| Formula | Space group | System | Method | Mean electron mass [m_e] |
|---|---|---|---|---|
| tetragonal Au2 Ca5 N4 | P4/ncc, #130 | carriers: electrons | HSE06 without spin-orbit coupling, over all directions | 0.96 |
| β-germanium(IV) sulfide | P2_1/c, #14 | carriers: electrons | HSE06 with spin-orbit coupling where it matters, over all directions | 0.79 |
| monoclinic Ca7 Mo4 O19 | C2/m, #12 | - | r2SCAN meta-GGA | 1.35 |
| MgCdBr4 | R-3m | - | r²SCAN+rVV10, without spin-orbit coupling, over all directions | 0.37 |